First-principles data

Task: estimate the HSE06+SOC result for a Ge/Si1−xGex (x = 0.46875) heterostructure, pseudomorphic on Si0.53125Ge0.46875(001).
Answer: conduction-band edge of Si0.53125Ge0.46875 above that of Ge -0.258 eV, valence-band edge of Ge above that of Si0.53125Ge0.46875 0.557 eV, calculated Eg(Ge) 0.676 eV and calculated Eg(Si0.53125Ge0.46875) 0.975 eV

Q: What does r²SCAN+rVV10 give for TiB2(0001) on TiSe2(0001)?
A: The work of separation per unit area is 2.85 J m-2, the minimum interfacial distance is 2.42 angstrom and the Φ(TiB2) − Φ(TiSe2) is -0.648 eV.